Simulation summary

## zinc-blende mercuric selenide
B3LYP results
TO phonon frequency at Γ: 105 cm-1
expt.: zone-centre TO phonon = 130 cm⁻¹ (zinc blende, 298 K, resonance Raman scattering)

## rock-salt chromium mononitride in #225
r2SCAN+rVV10 results
TO phonon frequency at Γ: 393 cm-1

## zircon-type scandium orthophosphate
DFT-PBEsol results
remark: the highest polar mode's
TO phonon frequency at Γ: 1051 cm-1

## rubidium chlorate in #160
HSEsol results
remark: the highest polar mode's
TO phonon frequency at Γ: 1014 cm-1